Mo (Im-3m, No. 229) (in compression along [110], other stresses relaxed) was studied in DFT (r2SCAN), where its E_strain at 11% compressive strain equals 193.1 meV per atom, its E_strain at 12% compressive strain equals 227.4 meV per atom, its E_strain at 13% compressive strain equals 262.0 meV per atom and its E_strain at 14% compressive strain equals 294.9 meV per atom.
Within ωB97M-V//ωB97X-D3(BJ), the gas-phase dissociation Hf(NMe2)2(OH)⁺ → Hf(NMe2)2 + OH⁺ (remark: not checked against measurements) is found to have a fragmentation energy at 0 K of 12.78 eV.
Bis(dimethylamino)dimethylsilane adsorbed on clean Ru(0001) surface (1.01 nm² cell) was studied in transition-state theory on optB88-vdW//r2SCAN+rVV10 (remark: not checked against measurements), where its Arrhenius activation energy of molecular desorption at 250 °C equals 1.61 eV, its log10 of the first-order rate constant for molecular desorption in s⁻¹ at 150 °C equals 1.4, its log10 of the first-order rate constant for molecular desorption in s⁻¹ at 250 °C equals 5.0, its log10 of the first-order rate constant for molecular desorption in s⁻¹ at 350 °C equals 7.5 and its log10 of the first-order rate constant for molecular desorption in s⁻¹ at 450 °C equals 9.3.
The band of the umbrella of SiH3 bonded to Ge (one mode per cell) at the reacting site after the step SiH3Cl(g) → SiH3* + Cl* (at neighbouring atoms of two dimers in one row (bare Ge and bare Ge)) on Si(001)-(2×1) surface terminated with hydrogen except at the reaction site (2.4 nm² cell) was studied in rev-vdW-DF2 (remark: not checked against measurements; the product may have lower forms), where its surface-normal component of the infrared intensity per cell equals 120 km/mol.
an interstitially incorporated O2 molecule in underdense amorphous InGaZnO4 (density 4.75 g cm⁻³) (charge -2, as a peroxide ion, with O bonded to Zn at 1.99 Å, In at 2.17 Å, and O bonded to In at 2.16 Å) was studied in DFT (r2SCAN) (remark: a learned potential made the glass), where its O–O bond distance equals 1.493 angstrom, its highest harmonic wavenumber of the defect with the host atoms frozen equals 835 cm^-1 and its mean atoms-in-molecules (AIM) charge of that oxygen equals -0.67 e.
O-vacancy defect near the interface of an amorphous Al2O3 film on amorphous In3GaZn2O8 (2.1 Å into the amorphous Al2O3 from interface 2, total charge +1, reaction: H in the O vacancy → the vacancy + H on a nearby anion) was studied in HISS (remark: one path at one site in one model; the products have a lower arrangement; not checked against measurements), where its backward barrier equals 0.53 eV and its reaction energy equals 2.58 eV.
Within transition-state theory on rev-vdW-DF2//r2SCAN+rVV10, the reaction SiH3(NSi2H6) → SiH2(NSi2H6)* + H* on bare TiN(100) slab (1.16 nm² cell, gas at 10 Pa) (remark: this method missed its lab check on sticking probabilities; assumes that the H is carried off; with estimated vibrations) is found to have a log10 of net reaction events per site per second at 150 °C, disregarding competing reactions of 2.1, a log10 of net reaction events per site per second at 250 °C, disregarding competing reactions of 2.3, a log10 of net reaction events per site per second at 350 °C, disregarding competing reactions of 1.5 and a log10 of net reaction events per site per second at 450 °C, disregarding competing reactions of 1.0.
Within ωB97M-V//ωB97X-D3(BJ), the gas-phase dissociation Ni(EtCp)H⁻ → NiH⁻ + EtCp (remark: not checked against measurements; the double hybrid and the other functionals disagree; a ground state's spin is unsure) is found to have a fragmentation energy at 0 K of 3.57 eV.